Calculated properties

Crystal	Symmetry	Theory	Density [g/cm3]	E_hull (compound itself excluded from the hull) [meV/atom]	Fermi-level density of states [per eV per atom]	expt.
1T-SiTe₂	P3̄m1	r²SCAN+D4	5.58	131	0.49	SiTe2 (CdI2 type, P-3m1): density 4.39 g/cm³ (pycnometry)